Simulation summary

Crystal; Space group; Case; Theory; Remark; Result
tungsten; Im-3m; W-site Co impurity at the mixed dislocation (b = 1/2⟨111⟩, character angle 71°), b = 1/2⟨111⟩, line direction ⟨111⟩, slip plane (110), defect spacing of 8.2 Å along the line; PBEsol; -; "shortest bond length of Co at the dislocation core 2.4 angstrom; q_Löwdin(Co) at the dislocation core 0.38 e; separation between the most favourable binding site and the centre of the dislocation core 1.4 angstrom; excess Voronoi volume of the lowest-energy site, evaluated in the undecorated dislocation core -3.1 %"
interstitially incorporated Co in amorphous HfSiO4; -; total cell charge +1, mean over cells of the lowest-energy site; r2SCAN; "this method missed its lab check; a learned potential made the glass"; d_min(Co–X), X = any neighbouring atom 1.96 angstrom
interstitial Co atom in porous organosilicate glass (SiCOH) with two methyls per three Si atoms; -; total cell charge +2, mean over cells of the lowest-energy site; r2SCAN; "this method missed its lab check; the glass is a bond-switching model"; d_min(Co–X), X = any neighbouring atom 2.03 angstrom
an extra Co atom in hydrogenated amorphous silicon carbide (SiC:H) with 42% H; -; charge -1, mean over cells' lowest sites; r2SCAN; "this method missed its lab check; the glass is a bond-switching model"; d_min(Co–X), X = any neighbouring atom 1.80 angstrom
interstitially incorporated Co in amorphous CaMgSi2O6; -; total cell charge -1, mean over cells of the lowest-energy site; r2SCAN; "this method missed its lab check; a learned potential made the glass"; d_min(Co–X), X = any neighbouring atom 1.96 angstrom
silicon; Fd-3m; Co interstitial at the interstitial-type Frank partial dislocation, Burgers vector 1/3⟨111⟩, line along ⟨110⟩, fault plane (111), core structure: 5/7 ring, with every atom fourfold, one defect per 15.4 Å of line; r2SCAN; -; "shortest bond length of Co at the dislocation core in the 0 charge state 2.19 angstrom; Loewdin partial charge of the cobalt atom at the dislocation core, for overall defect charge 0 0.46 e; Hirshfeld magnetic moment of Co at the dislocation core in charge state 0 0.68 Bohr magnetons; distance r from the core center, most stable site, charge state 0 1.9 angstrom; Voronoi excess volume, before segregation, of its most favourable core site at charge 0 -1.9 %"
ruthenium; P63/mmc; Co substituting for Ru at an ⟨a⟩-type edge dislocation on the prismatic plane, b = 1/3⟨11-20⟩, ξ ∥ [0001], gliding on (1-100), periodic images of the defect 8.5 Å apart along the line; PBEsol; -; "shortest bond length of Co at the dislocation core 2.47 angstrom; q_Löwdin(Co) at the dislocation core 0.37 e; separation between the most favourable binding site and the centre of the dislocation core 2.2 angstrom; excess Voronoi volume of the lowest-energy site, evaluated in the undecorated dislocation core -3.3 %"
interstitially incorporated Co in amorphous Al2O3; -; total cell charge +2, mean over cells of the lowest-energy site; r2SCAN; "this method missed its lab check; a learned potential made the glass"; d_min(Co–X), X = any neighbouring atom 1.94 angstrom
germanium; Fd-3m; Co dopant on the Ge lattice site at the Shockley partial with 90° between its line and Burgers vector, Burgers vector 1/6⟨112⟩, line along ⟨110⟩, glide plane (111), core structure: glide set, with the double-period reconstruction, one defect per 16.1 Å of line; r2SCAN; -; "shortest bond length of Co at the dislocation core in the -1 charge state 2.31 angstrom; Loewdin partial charge of the cobalt atom at the dislocation core, for overall defect charge -1 0.76 e; Hirshfeld magnetic moment of Co at the dislocation core in charge state -1 1.80 Bohr magnetons; distance r from the core center, most stable site, charge state -1 0.7 angstrom; Voronoi excess volume, before segregation, of its most favourable core site at charge -1 2.6 %"
one extra Co atom in organosilicate glass (SiCOH) with a 1:1 methyl:Si ratio; -; total cell charge 0, mean over cells of the lowest-energy site; r2SCAN; "this method missed its lab check; the glass is a bond-switching model"; d_min(Co–X), X = any neighbouring atom 1.54 angstrom
interstitially incorporated Co in amorphous GeSe2; -; total cell charge +1, mean over cells of the lowest-energy site; r2SCAN; "this method missed its lab check; a learned potential made the glass; the guest binds to a flaw of the glass in some cells"; d_min(Co–X), X = any neighbouring atom 2.37 angstrom
an extra Co atom in amorphous Si2N2O; -; charge +1, mean over cells' lowest sites; r2SCAN; "this method missed its lab check; a learned potential made the glass; the guest binds to a flaw of the glass in some cells"; d_min(Co–X), X = any neighbouring atom 1.99 angstrom
aluminum; Fm-3m; substitutional Co (Al site) at the 1/2⟨110⟩ dislocation of edge character, b = 1/2⟨110⟩, line direction ⟨112⟩, slip plane (111), defect spacing of 9.8 Å along the line; PBEsol; -; "nearest-neighbor distance of Co in the bulk 2.73 angstrom; net charge on the cobalt atom from Löwdin population analysis, in the bulk 0.52 e"
rhodium; Fm-3m; Co_Rh at the 60° 1/2⟨110⟩ dislocation, b = 1/2⟨110⟩, line direction ⟨110⟩, slip plane (111), defect spacing of 8.0 Å along the line; PBEsol; -; "shortest bond length of Co at the dislocation core 2.5 angstrom; q_Löwdin(Co) at the dislocation core 0.43 e; Hirshfeld-projected atomic moment of cobalt at the dislocation core 1.36 Bohr magnetons; separation between the most favourable binding site and the centre of the dislocation core 3.1 angstrom; excess Voronoi volume of the lowest-energy site, evaluated in the undecorated dislocation core -2.5 %"
an extra Co atom in amorphous TiO2; -; charge +3, mean over cells' lowest sites; r2SCAN; "this method missed its lab check; a learned potential made the glass"; d_min(Co–X), X = any neighbouring atom 1.86 angstrom